DFT results

We ran RPBE on C at the Σ19 (116)[1-10] symmetric tilt grain boundary in bcc Mo (one solute atom per 0.61 nm²) (remark: the same calculation in r2SCAN missed its lab check) and found that its minimum segregation energy over all sites, relative to an interstitial site in bulk Mo (negative if bound) is -2.24 eV.